1T-HfS₂ [P3̄m1], ε = +2% along [0001], all other strain components zero / vdW-DF-C09 / conduction-band effective mass: 0.52 m_e
C6H2F4O2 [P21/c], +3% biaxial strain in the (010) plane, other dimensions held / LDA (remark: doubtful) / hole conductivity effective mass (directional harmonic mean): 7.505 m_e